| crystal | space group | case | functional | remark | dipolar hyperfine constant T for ⁴⁷Ti (A∥ = a$_{iso}$ + 2T) [MHz] |
|---|---|---|---|---|---|
| Hf1 O4 Zr1 | Pc, No. 7 | complex formed by a Ti atom occupying a Hf lattice site and an Y atom occupying a Zr lattice site, polar orthorhombic phase, Hf and Zr in alternate (001) planes, charge 0, spin 1/2, about C1 symmetry, nucleus: Ti with 7 O at 1.93 to 2.29 Å, part of the defect, 2.03 Å from the atom with the most spin | PBEsol on HSE06 geometries | transition-metal guests' couplings missed their lab check; a lower, rearranged state exists; the orbital term is left out, and may be large | -0.11 |
| monoclinic HfO$_2$ | P2$_1$/c, No. 14 | complex formed by a Ti atom occupying a Hf lattice site and a Zr atom occupying a Hf lattice site, charge -1, spin 1/2, about C1 symmetry, nucleus: Ti with 7 O at 2.03 to 2.32 Å, part of the defect and with the most spin | r2SCAN on HSE06 geometries | transition-metal guests' couplings missed their lab check; the orbital term is left out, and may be large; in a test radical the isotropic part was over 25% off the all-electron value | 15.9 |
| 2H-AlN | - | complex formed by a Si atom occupying an Al lattice site and a Ti atom occupying an Al lattice site, charge 0, spin 1, about C1 symmetry, nucleus: Ti with 4 N at 2.06 to 2.18 Å, part of the defect and with the most spin | r2SCAN on HSE06 geometries | transition-metal guests' couplings missed their lab check; the orbital term is left out, and may be large; in a test radical the isotropic part was over 25% off the all-electron value | -3.17 |